At the r2SCAN level, B₁₂PSi₈ (space group No. 2) (no spin) shows a density of 2.37 g/cm³ and a cohesive energy of 5.54 eV/atom.
At the r2SCAN level, BaCl₂F₇ (space group No. 1) shows a density of 3.39 g/cm³ and a cohesive energy of 2.80 eV/atom.
At the r2SCAN+rVV10 level, Se₅Ta₂ (space group No. 11) shows a density of 8.13 g/cm³, an energy above competing phases of 42 meV/atom, a cohesive energy of 5.11 eV/atom and a states at Fermi level of 0.24 per eV per atom.
At the r2SCAN+rVV10 level, TiTe3 (space group P21/m) (no spin) shows a density of 6.56 g/cm³, a cohesive energy of 3.69 eV/atom and a states at Fermi level of 0.338 per eV per atom.
According to r2SCAN+rVV10, Ru2P2Se (space group P21) has a density of 7.49 g/cm³, an energy above competing phases of 43 meV/atom, a cohesive energy of 5.27 eV/atom and a states at Fermi level of 0.12 per eV per atom.
According to r2SCAN, GaN₅Zr₃ (space group No. 12) has a density of 5.87 g/cm³, an energy above competing phases of 48 meV/atom and a cohesive energy of 6.38 eV/atom.
According to r2SCAN, Sc3NbN4 (space group P-3m1) has a density of 5.33 g/cm³, an energy above competing phases of 9 meV/atom, a cohesive energy of 6.73 eV/atom and a states at Fermi level of 0.02 per eV per atom.
At the r2SCAN level, Cu₂O₄Sr₃ (space group No. 123) shows a density of 5.14 g/cm³, an energy above competing phases of 199 meV/atom and a cohesive energy of 4.73 eV/atom.
At the r2SCAN+rVV10 level, CuLi₃SrTe₃ (space group No. 160) shows a density of 4.63 g/cm³, an energy above competing phases of 41 meV/atom and a cohesive energy of 3.45 eV/atom.
According to r2SCAN, HfMg₄N₄ (space group No. 58) has a density of 4.68 g/cm³, an energy above competing phases of 66 meV/atom and a cohesive energy of 4.79 eV/atom.
At the r2SCAN level, NSc₄ (space group No. 123) shows a density of 3.34 g/cm³, an energy above competing phases of 133 meV/atom, a cohesive energy of 4.93 eV/atom and a states at Fermi level of 0.67 per eV per atom.
According to r2SCAN, Al₄GeHfSb (space group No. 6) (no spin) has a density of 5.24 g/cm³, a cohesive energy of 3.97 eV/atom and a states at Fermi level of 0.372 per eV per atom.